DFT results

bulk diffusion of Pd in Rh was studied in r2SCAN (remark: this method missed its lab check), where its Em of the substitutional Pd–Rh vacancy pair equals 1.86 eV.